DFT results

Q: What does DFT (PBEsol) give for TaNi2Ga (space group #123)?
A: The elastic Debye temperature is 351.3 K.